{"compound": "TiSi", "space_group": "Pnma", "system": "Ca on Si's site", "method": "r2SCAN meta-GGA", "Bader charge of Ca [e]": 0.97, "magnetic moment of Ca [μB]": 0, "relaxation volume [Å³]": 14.0, "shortest Ca-Ti distance [Å]": 2.48, "shortest Ca-Si distance [Å]": 2.76}
{"compound": "TaN", "space_group": "P-62m", "system": "Ca migration by the vacancy mechanism, on Ta's site, paired with a vacancy of Ta", "method": "r2SCAN meta-GGA", "Bader charge of Ca (in the lowest state) [e]": 1.29, "magnetic moment of Ca (in the lowest state) [μB]": 0, "relaxation volume (in the lowest state) [Å³]": 1.6, "shortest Ca-N distance (in the lowest state) [Å]": 2.27, "shortest Ca-Ta distance (in the lowest state) [Å]": 2.90}